DFT results

| formula | symmetry | method | remark | ω<sub>max</sub>(Γ) [cm-1] |
|---|---|---|---|---|
| MgMo<sub>2</sub>O<sub>4</sub> | Fd-3m, #227 | r2SCAN+U | without LO-TO splitting | 616 |
| MgBeSi<sub>2</sub>As<sub>4</sub> | I-4, #82 | r2SCANh | without LO-TO splitting | 482 |